MFM capacitor at V = 0 (film: Pca21 Hf0.5Zr0.5O2 (001), both electrodes: IrO2 (100) with O termination), 8 cation planes thick, ordered alloy, rutile IrO2 strained to fit the film, abrupt single-domain model, polarization counted from cubic fluorite, with 1/2 N added for each outermost cation at its top interface, polarized toward the top interface, at the interface that the polarization points away from by r²SCAN+rVV10 (remark: not checked against measurements; the film reconstructed here) → d_int (last cation plane of the film to first plane of the electrode) 1.77 angstrom, rumpling of the electrode's first atomic plane 0.40 angstrom, areal Bader charge density of the nearer half of the electrode -0.41 e/nm², average net Bader charge of the outermost O in the film -1.06 e, maximum height of the film's O atoms above its outermost cation plane 1.56 angstrom